Computed values

crystal, symmetry, case, method, remark, result
Al on Si's site near the interface of SiO2 on the polar faces of Al0.25Ga0.75N, -, "1.9 Å into the amorphous SiO2 from interface 2, the N face, (000-1), of Al0.25Ga0.75N against SiO2, at a site bonded to 1 N + 3 O", hybrid DFT (HSE06), one site in one model; includes a wider rearrangement of the stack; involves a charge at which the stack's own anions bond to each other; this method missed its lab check, "trap energy ET − EV for the +1/0 transition, with respect to the Al₀.₂₅Ga₀.₇₅N valence band 1.09 eV; EC − Et (+1/0, Al₀.₂₅Ga₀.₇₅N) 2.63 eV; Et − Ev (+1/0), a-SiO₂ 1.94 eV; energy from the +1/0 transition level up to the amorphous SiO₂ CBM 5.53 eV"
β-Si₃N₄, -, "complex of a nitrogen vacancy and hydrogen at an interstitial site (V_{N}–Hᵢ), N site with 3 Si ligands, mean bond length 1.74 Å, net spin moment 0 μB when the charge is -2 and 1 μB when it is -3", DFT (r2SCAN), "such barriers missed their lab check, and real ones can be far lower", "classical e⁻ capture barrier (CCD curve crossing, q_initial = -2) 0.24 eV; Marcus-theory energy barrier to electron capture, initial charge -2 0.23 eV"
reaction Ru(CH3)Cp(CO)2(g) + 8 CH3CH(CH3)OH(g) → Ru(s) + 8 CH3C(CH3)O(g) + 2 CO(g) + 6 CH4(g), -, -, r2SCAN+rVV10//rev-vdW-DF2, "this method missed its lab check, putting depositions too far uphill", ZPE-uncorrected reaction energy (electronic energies only) 1.19 eV; reaction free energy at 200 °C with each gas at 1 bar -5.12 eV; reaction free energy at 300 °C with each gas at 1 bar -6.25 eV; reaction free energy at 400 °C with each gas at 1 bar -7.38 eV
decomposition of surface-bound Al(CH₃CH(CH₂)CH₃)(C5H5) into adsorbed Al(CH₃CH(CH₂)CH₃) and cyclopentadienyl fragments on the (110) face of RuAl terminated by aluminum and ruthenium, -, -, harmonic transition-state theory on RPBE//rev-vdW-DF2, "an adsorbate's ring lies on the surface, and has nearly left its metal", lg(k_fwd/s⁻¹) at 200 °C 12.3; lg(k_fwd/s⁻¹) at 300 °C 12.5; lg(k_fwd/s⁻¹) at 400 °C 12.6
sublimation Al2(CH2SiMe3)4(dmae)2(s) → Al2(CH2SiMe3)4(dmae)2(g) (CH2SiMe3 has SMILES C[Si](C)(C)[CH2-]), -, "hypothetical molecular crystal isostructural with its indium counterpart, space group C2/c, 2 formula units per primitive cell", PBE0-D4//rev-vdW-DF2, the same calculation in rev-vdW-DF2 missed its lab check on differences between like compounds, "static energy of sublimation ΔE_sub, phonons and molecular vibrations excluded 150.3 kJ/mol; heat of sublimation at 298 K (approximated as static energy − 2RT) 145.4 kJ/mol; ΔE_disp (D4 part of the static sublimation energy) 173.5 kJ/mol"
"near-interface As dangling bond back-bonded to one Al, one Ga and one In in Al₂O₃/As-terminated In₀.₅Ga₀.₅As(001)", -, "1.0 Å into the In0.5Ga0.5As from interface 2, the lower As-terminated (001) face of In0.5Ga0.5As against Al2O3, total charge 0, reaction: As-H + HCl → As-Cl + H2", HISS, "one path at one site in one model; an end point may not be fully relaxed; more than one step, with one saddle converged; not checked against measurements", energy of the activated complex (ref. charge-neutral passivated site alone and free HCl) 1.63 eV
bare anatase TiO2(001), -, "recoil ejection of O from the surface, kick along the outward normal to the O atom, which has 2 O-Ti bonds to the surface and lies 0.01 Å below the highest atom, 1.28 nm² cell at 0 K, one trajectory after a recoil of 10.17 eV", r2SCAN molecular dynamics, -, outward normal displacement of O at t = 4.93 fs 0.54 Å; outward normal displacement of O at t = 10.32 fs 1.07 Å; outward normal displacement of O at t = 15.59 fs 1.51 Å; outward normal displacement of O at t = 23.34 fs 2.02 Å; outward normal displacement of O at t = 32.7 fs 2.53 Å; outward normal displacement of O at t = 43.88 fs 3.02 Å
N transfer from adsorbed CH₃N to the Ni/Si-terminated NiSi(010) surface (unit cell with b < a < c) to give CH₃* and N*, -, -, optB88-vdW//rev-vdW-DF2, the same calculation in rev-vdW-DF2 missed its lab check, energy barrier for the surface reaction from the adsorbed initial state 1.70 eV
bare RuO2(110), -, "ordered monolayer of the alcohol C4H10O (R-OH → RO* + H*, R = butyl, H* on a surface anion), 3.4 molecules per nm², 2 per cell", rev-vdW-DF2, not checked against measurements; r2SCAN+rVV10's magnetism here may be an artefact, bare-surface work function Φ0 5.68 eV
antipolar orthorhombic Pbca ZrO₂ with 1.56% uncompensated O vacancies on the O sites, -, "clamping: polar-phase (001) plane at -2% biaxial strain, orientation: lowest in energy for this phase, cell: Zr₃₂O₆₃", HSE06 on r2SCAN+rVV10 geometries, not checked against measurements, "highest occupied level relative to that of the polar Pca2_1 film, aligned at the anions -0.01 eV; conduction band edge relative to that of the polar Pca21 film, with levels aligned at the anions -0.14 eV"
CH₃CCH(ads) → CH₃CC(ads) + H(ads) on Al-terminated D023-ZrAl₃(110), -, -, optB88-vdW//rev-vdW-DF2, the same calculation in rev-vdW-DF2 missed its lab check, energy barrier for the surface reaction from the adsorbed initial state 1.72 eV; ETS − E(gas-phase reactant) -0.61 eV
BP, F4̄3m, "shear plane (111), shear direction [112̄], remaining stresses zero", DFT (r2SCAN), -, shortest interatomic distance d(B–P) at the highest stress for pairs that were neighbours before straining 1.92 Å; length of the longest original B–P bond at the stress maximum 2.11 Å
gaseous LaCp2(SH)⁺, -, "doublet, cation of: bis(cyclopentadienyl)(sulfanyl)lanthanum", ωB97X-D3(BJ), -, ZPE correction 4.844 eV
"Si₀.₅Ge₀.₅(100) with Si–OH and Ge–H on every dimer, alternating sides along the dimer row", -, "C atom (in C4F6; bonded to 2 F and C) of reacted hexafluorobutadiene (inserted into a surface Ge-Si bond), surface coverage 0.82 nm⁻²", HSE06 ΔSCF on r2SCAN+rVV10 geometries, "not checked against measurements; one random arrangement of the alloy; other products may be lower; less sure, as electrons probably drifted into a level that the hole pulls down", C 1s BE shift (reference: C attached to C and 2 F in C₄F₆ vapor) -2.17 eV
clean (111) surface of iridium, -, "band of the umbrella of CH3 bonded to Al and Ir (one mode per cell) at the reacting site before the step Cl* + AlMe2* → AlMe2Cl (earlier: AlMe2Cl monomer dissociates at its bond to Cl), slab model with a cell area of 1.0 nm²", rev-vdW-DF2, not checked against measurements, infrared intensity per cell for polarization perpendicular to the surface 0.3 km/mol
amorphous oxide with a metal composition of In:Ga:Zn = 1:1:2, -, "Ga atom (bonded to 4 O; 2.76 Å from the defect) at an O vacancy (charge +2; the missing O was bonded to 2 In, 1 Ga and 1 Zn; nearest metals In at 2.3 Å, Zn at 2.5 Å, Ga at 2.8 Å, In at 2.8 Å and Ga at 3.0 Å)", LAK on r2SCAN geometries, such values missed their lab check; a learned potential made the glass, C_Q(⁷¹Ga) 17.8 MHz
amorphous Ga-Zn oxide (Ga:Zn = 5:1), -, "O atom (bonded to 2 Ga and 1 Zn; 3.59 Å from the defect) at interstitial H (charge -1; as H on metal; nearest metals Zn at 1.7 Å, Ga at 1.7 Å, Zn at 2.8 Å, Ga at 3.1 Å and Ga at 3.1 Å)", HSE06 on r2SCAN geometries, such values missed their lab check; a learned potential made the glass; usually not the lowest form at this charge, electric quadrupole coupling constant C_Q of the O-17 nucleus 5.48 MHz
amorphous InGaZnO₄ with 6.9 OH/nm², -, "band of the Ga-O stretch of OH bonded to Ga (mixed with the Al-C stretch of CH3 bonded to Al; the higher in wavenumber of 2 such; 2 modes per cell) at the reacting site after the step O-H* + O-AlMe2* → (O)2AlMe* + CH4 (earlier: AlMe3 monomer binds at O-H and loses Me as CH4), slab model with a cell area of 1.2 nm²", DFT-PBEsol, "one small patch, and a learned potential made the glass; another conformer than in r2SCAN+rVV10; the product may have lower forms", average length of the stretching bonds 1.780 Å
a free-standing (011) film of 8 cation layers cut from antipolar orthorhombic (Pbca) HfO2, -, "indexed on a 10.0 × 5.2 × 5.0 Å cell, with 6 H2O taken up on each face per 72 Å² cell", one-shot HSE06 on r2SCAN+rVV10 orbitals and geometries, not checked against measurements; some molecules are loosely bound and turn easily; sensitive to the arrangement of H, "change in ionization potential relative to the bare film (from the bulk VBM, averaged over both surfaces) -0.84 eV"
AlN, P63mc, "ordered alloy with B on 1 of 4 Al sites, wurtzite structure, neutral Al3BN4 cell of symmetry Cm, B fills whole (0001) planes, in tension along [0001], other stresses relaxed", DFT (r2SCAN), "the cell distorts with no load, and only one orientation of that was followed; B has broken a bond, so the cell is no longer wurtzite", transverse strain ε_[1̄21̄0] under an applied tensile strain of 1% -0.2 %; transverse strain ε_[1̄21̄0] under an applied tensile strain of 2.5% -0.4 %; transverse strain ε_[1̄21̄0] under an applied tensile strain of 5% -0.7 %; transverse strain ε_[1̄21̄0] under an applied tensile strain of 7.5% -0.9 %; transverse strain ε_[1̄21̄0] under an applied tensile strain of 10% -1.0 %; transverse strain ε_[1̄21̄0] under an applied tensile strain of 12.5% -1.2 %
the reaction SiFI3* → SiFI2* + I* on Si-terminated Mo5Si3(110), -, -, harmonic transition-state theory on r2SCAN+rVV10//rev-vdW-DF2, the same calculation in rev-vdW-DF2 missed its lab check on barriers, "lg(k_fwd/s⁻¹) at 200 °C 10.3; lg(k_fwd/s⁻¹) at 300 °C 10.7; lg(k_fwd/s⁻¹) at 400 °C 10.9; log10 kb (s⁻¹ per site, unit coverages) at 300 °C -6.9; log10 of the reaction probability per incident gas molecule at 300 °C -0.4"
Si_3≡Si• with added SH near the interface of Al₂O₃ on Si(001), -, "in the silicon, 0.9 Å away from interface 1 with Al₂O₃, top (001) face", HISS, "one site in one model; the site was built around H, so may be tight; a lower structure may be missing; the passivant also bonds to other atoms; not checked against measurements", "BE relative to a free SH radical (positive = bound), charge state 0 initial and final 1.70 eV; energy released on binding a free SH radical, EF at the VBM of Si 1.53 eV; energy released on binding a free SH radical, Fermi level at the middle of the Si band gap 1.70 eV; E_bind (gas-phase SH radical reference, >0 = bound), EF = E_CBM of Si 1.17 eV"
single sulfur atom on the (0001) face of rhenium, -, -, transition-state theory on PBEsol with r2SCAN+rVV10's prefactor, the same calculation in r2SCAN+rVV10 missed its lab check on barriers, single-path hopping rate in the most favorable direction at 25 °C 4600 s⁻¹; single-path hopping rate in the most favorable direction at 100 °C 310000 s⁻¹; single-path hopping rate in the most favorable direction at 250 °C 3.8e+07 s⁻¹; single-path hopping rate in the most favorable direction at 400 °C 5.4e+08 s⁻¹
gas-phase ion-pair formation e⁻ + InMe2(iBu) → InMe(iBu)⁺ + CH3⁻ + e⁻, -, -, CCSD(T)//ωB97X-D3(BJ), not checked against measurements, 0 K thermochemical limit for the reaction 8.25 eV
(110) face of bare molybdenum, -, "ordered monolayer of the sulfonic acid C10H5F17O3S (R-SO3H → RSO3* + ½ H2, R = 1H,1H,2H,2H-perfluorodecyl), Γ = 3.58 molecules nm⁻², 1/cell", rev-vdW-DF2, this kind of calculation missed its lab check; such tilts were far too large, chain tilt θt away from the perpendicular to the surface 26 deg
amorphous In-Ga-Zn oxide (In:Ga:Zn = 2:1:2), -, "O atom (bonded to 2 Ga and 1 Zn at 1.80 to 2.00 Å), defect-free, quenched sample 6", DFT (r2SCAN), such values missed their lab check; a learned potential made the glass, electric quadrupole coupling constant C_Q of the O-17 nucleus 6.81 MHz; asymmetry parameter of the nuclear quadrupole interaction 0.64
gaseous InHMe, -, name: hydrido(methyl)indium, binary-encounter-Bethe (BEB) theory on G0W0 levels//ωB97X-D3(BJ), not checked against measurements, total ionization cross section at an incident electron energy of 50 eV 8.36 Å²; total ionization cross section at an incident electron energy of 70 eV 8.63 Å²; total ionization cross section at an incident electron energy of 100 eV 8.29 Å²; total ionization cross section at an incident electron energy of 200 eV 6.61 Å²; total ionization cross section at an incident electron energy of 500 eV 3.98 Å²; total ionization cross section at an incident electron energy of 1000 eV 2.46 Å²
AlSc, Pm3̄m, "gallium diffusing by the vacancy mechanism, Ga substituting for Sc together with an Sc vacancy as the initial state, whose lowest-energy solute-vacancy complex places Ga on an Al site", PBEsol on r2SCAN geometries, "not checked against measurements; the whole cell distorts, so it may depend on the cell's size; an upper bound; activation energies built on it missed their lab check", "migration energy for three-dimensional diffusion 1.40 eV; E_saddle,max (solute hops) − E_min (solute–vacancy pair) 1.09 eV"
cubic Y₂O₃, Ia3̄, "gold at an interstitial site (Auᵢ), in the lowest-energy configuration along its migration path", hybrid DFT (HSE06), a rival form or path lies close; not checked against measurements, "minimum eigenvalue of the elastic dipole tensor P(q = -1), electron chemical potential at the VBM (positive for a defect that expands the host) 13.2 eV; middle eigenvalue of the elastic dipole tensor, charge state -1, EF at the valence band maximum (positive for lattice expansion) 26.1 eV; P1 in the -1 charge state for EF = Ev (elastic dipole principal values ordered P1 ≥ P2 ≥ P3, positive for dilatation of the crystal) 29.2 eV"
interstitial H near the interface of SiO2 on relaxed Si0.25Ge0.75(001), -, "1.5 Å into the amorphous SiO2 from interface 2, bonded to 1 O at charge +1, bonded to 1 Si at charge -1", hybrid DFT (HSE06), "one site in one model; the H stays a proton, with its electrons on the stack's own atoms; its depth differs with its charge; this method missed its lab check", "trap energy ET − EV for the 0/-1 transition, with respect to the Si₀.₂₅Ge₀.₇₅ valence band 0.61 eV; EC − Et (0/-1, Si₀.₂₅Ge₀.₇₅) 0.22 eV; Et − Ev (0/-1), a-SiO₂ 4.99 eV; energy from the 0/-1 transition level up to the amorphous SiO₂ CBM 2.48 eV"
Co, P63/mmc, "step along [-12-10] (that of faces tilted towards (0001)) on the (10-11) surface, unreconstructed, terrace ending in a close pair of planes, one layer high, from the vicinal (30-34) surface with terraces 14.5 Å wide, lowest-energy edge termination in PBEsol, whose least coordinated atom is Co with 7 neighbours", DFT-PBEsol, such dipoles came out smaller than the few measured ones, electric dipole moment of one repeat length of step (positive for work function change ΔΦ < 0) 0.131 D
polar Pca2₁ HfO₂ with cation-site fractions of 12.5% Y and 6.25% Mo, -, "cell and ions relaxed to zero stress, single Hf₂₆Y₄Mo₂O₆₄ SQS cell", DFT (LDA), not checked against measurements, B_VRH 207 GPa; Hill-averaged shear modulus 104 GPa